DFT results

We ran hybrid DFT (HSE06) on the (001) surface plane of calcium ruthenium trioxide (CaRuO$_3$) (space group Pnma) (5.3-Å-thick slab) and found that its magnetic moment is 0.4 μ_B/atom.
When Ti$_2$Co$_3$Al$_2$ (11$\bar{2}$0) (space group R3m) (6.9-Å-thick slab) is calculated with DFT-PBEsol (remark: doubtful: two programs disagree under PBEsol), the magnetic moment is 0.1 μ_B/atom.